Calculations on migration of the iodine interstitial in CoSi (space group #198) (at rest I takes a site of Si and pushes that atom out) with r2SCAN + harmonic transition-state theory (remark: not checked against measurements; the small cell strains the interstitial, raising its energy; the small cell strains the saddle, raising its energy; one saddle of the network is mostly a move of host atoms, with an assumed prefactor; most of the impurity would be trapped at vacancies, so a measured diffusivity would be lower) yield a log10 of the diffusion coefficient in m²/s at 100 °C of -44.2, a log10 of the diffusion coefficient in m²/s at 400 °C of -28.1, a log10 of the diffusion coefficient in m²/s at 800 °C of -20.6, an effective activation energy of diffusivity, −kB d(ln D)/d(1/T), at 400 °C of 2.68 eV and a log₁₀ of the diffusivity prefactor in m²/s at 400 °C of -8.0.
Calculations on germanium and cerium co-doped ZrO2, monoclinic P21/c polymorph, 3.12% and 3.12% of cation sites respectively (stress-free, one quasi-random Zr30GeCeO64 cell) with r2SCAN+rVV10 yield a volumetric mass density of 5.841 g/cm^3 and an effective polar-mode frequency of 343 cm-1.